RuIn$_{2}$ (Fddd) by r2SCAN, harmonic => lowest optical phonon at Γ (negative if imaginary) by r2SCAN 41 cm⁻¹, highest phonon at Γ without the LO shift by r2SCAN 224 cm⁻¹, lowest phonon among the waves that double the cell (negative if imaginary) by r2SCAN 53 cm⁻¹, most imaginary phonon (negative, or 0 if there is none) by r2SCAN 0 cm⁻¹, top of the phonon spectrum by r2SCAN 224 cm⁻¹, mean phonon frequency by r2SCAN 134 cm⁻¹